PBEsol predicts that Al₂As₃In₄P₃ (Cm) has a cell volume per atom of 24.9 Å3/atom. HSE06 gives Hf₃PtS₈ (P3̄m1) a calculated largest eigenvalue gap in the neighborhood of the Fermi level of 1.496 eV and a calculated HOMO-LUMO energy gap ΔEHL of 1.496 eV. PET-OMat-S (machine-learned potential) predicts that Ru2PtNiAl4 (P4/mmm) has an elastic constant C44 of 99.35 GPa, a polycrystalline Poisson's ratio ν (Hill average) of 0.278, a longitudinal wave speed cL in a polycrystal of 5.930 km s⁻¹, a transverse wave speed cT in a polycrystalline solid of 3.286 km s⁻¹ and a θD from elastic constants of 458.5 K. HSE06 predicts that a tellurium atom occupying a selenium lattice site in Fe₃MnSe₄ (P4̄2m) (substituted fraction x = 1/16) (remark: doubtful: it includes the strain energy of another functional's geometry) has a ΔE_sub of 0.49 eV. HSE12s gives the Ca₃In₃Mg₂(010) surface (Immm) (film thickness 4.9 Å) (remark: doubtful: it includes the strain energy of another functional's geometry) a surface formation energy of 0.48 J/m2. HSE06 gives Al₂NbNi (I4̄m2) (remark: doubtful: it includes the strain energy of another functional's geometry) an E_f of -0.27 eV per atom. r2SCAN predicts that a neutral strontium vacancy defect in HfO₃Sr (R3̄c) (periodic cell with 30 atoms) (remark: doubtful: the cell's symmetry or starting geometry may have kept it from a lower structure) has an average outward displacement of the defect's nearest neighbors of 0.202 angstrom and a maximum atomic displacement in the host lattice of 0.202 angstrom. MACE-MPA-0+D3(BJ) (machine-learned potential) predicts that a neutral lead antisite on the cadmium site (site 4 of 5) in Cd₅PbS₃Te₃ (Cm) (36-atom supercell, referenced to the pure elements) has a ΔEf of 0.54 eV. PBEsol gives the Fe₄Mn₃(112̄0) surface (R3m) (film thickness 6.1 Å) (remark: not the ground state; doubtful) a N(E) within ~0.2 eV of EF of 1.312 states/eV per atom, a spin polarization near the Fermi level of 3.35 % and a maximum site-projected spin moment of 2.825 μB. optB88-vdW gives a neutral interstitial carbon atom in CoMo₆Pt (P4/mmm) (periodic cell with 32 atoms) a N(E) within ~0.4 eV of EF of 0.971 states/eV per atom. HISS predicts that the CdMg₂S₂Se(010) surface (Cmc2₁) (film thickness 10.7 Å) has a calculated minimum vertical band gap of 3.813 eV. AM05 predicts that the NbV₅(101̄0) surface (P3̄m1) (film thickness 14.8 Å) has a workfunction of 3.27 eV. PBEsol+DMFT gives FeGe₂Mn₄N₂V (I422) (remark: doubtful: the result may owe much to the strain of another method's geometry) a largest lasting magnetic moment of any d shell in the paramagnetic regime of 2.423 μB and a largest instantaneous d-electron local moment of 2.942 μB. PBEsol predicts that As₇BGa₅In (R3m) has a B0 of 71 GPa. r2SCAN predicts that the (110) surface of Y3RuNi2 (P4/mmm) (9.4 Å film) has an average nearest-neighbor distance of 2.767 angstrom, a height difference between the highest and lowest nuclei in the film of 7.293 angstrom and a minimum distance between any two atoms of 2.693 angstrom. r2SCAN predicts that the AlCoPdSc(110) surface (F4̄3m) (film thickness 4.3 Å) has a net magnetic moment μ of 0.13 μB per atom. PET-MAD-S 1.6 (machine-learned potential) predicts that Au₂CuSn₃ (P6₃22) (remark: without LO-TO splitting) has a highest optical phonon frequency at Γ of 202 cm-1. HSE06 gives Ti11SbAl4C8 (P-6m2) (middle pair) (remark: doubtful: it includes the strain energy of another functional's geometry) a defect–defect interaction energy (negative if attractive) of 0.264 eV. LDA predicts that Bi₄GaSi₃Sn₄ (Cm) has a N(E) within ~0.4 eV of EF of 0.492 states/eV per atom. DD-r2SCANH predicts that AtOTl₃ (P6₃/mmc) has a calculated largest eigenvalue gap in the neighborhood of the Fermi level of 2.161 eV and a calculated HOMO-LUMO energy gap ΔEHL of 2.161 eV. r2SCAN gives the CuOPU(100) surface (P4/nmm) (film thickness 5.6 Å) a net magnetic moment μ of 0.51 μB per atom. EV93 predicts that S₆TaW₂ (Cm) has a N(E) within ~0.2 eV of EF of 0.304 states/eV per atom. PBEsol predicts that the CeLiSn₂(001) surface (Cmcm) (film thickness 6.8 Å) has a workfunction of 3.88 eV. PBEsol predicts that the BaMgO₂(001) surface (Pnma) (film thickness 18.0 Å) has a calculated minimum vertical band gap of 2.971 eV. MACE-MPA-0+D3(BJ) (machine-learned potential) gives CdGa₂GeO₆ (C2/c) a B0 of 97 GPa. r2SCAN gives a neutral interstitial oxygen atom in Pt₂RuTa (P4/mmm) (periodic cell with 32 atoms) a maximum atomic displacement in the host lattice of 0.248 angstrom. LDA gives a silver atom occupying a titanium lattice site in L12 Al₃Ti (Pm3̄m) (substituted fraction x = 1/8) (remark: doubtful: it includes the strain energy of another functional's geometry) a ΔE_sub of 1.96 eV. LDA gives the ordered Ga₀.₂₅Al₀.₇₅P₀.₅As₀.₅(112̄0) surface (P3m1) (film thickness 9.8 Å) (remark: doubtful: it includes the strain energy of another functional's geometry) a surface formation energy of 0.87 J/m2. r2SCAN gives Mg₂₅Mn₂Se₂₇ (I4̄m2) (middle dopant–dopant configuration) a net spin magnetisation per cell of 10 μB, a maximum site-projected spin moment of 4.466 μB and a defect–defect interaction energy (negative if attractive) of -0.001 eV. PBEsol predicts that a neutral titanium interstitial in F₆KNaTi (P312) (27-atom supercell, referenced to the pure elements) has a ΔEf of 1.13 eV. HISS gives the NPdTi₂(112̄0) surface (R3̄m) (film thickness 5.9 Å) a N(E) within ~0.2 eV of EF of 0.499 states/eV per atom. HSE12s gives the Ag₂Ca₃(101) surface (P4/mbm) (film thickness 11.4 Å) a N(E) within ~0.2 eV of EF of 0.601 states/eV per atom.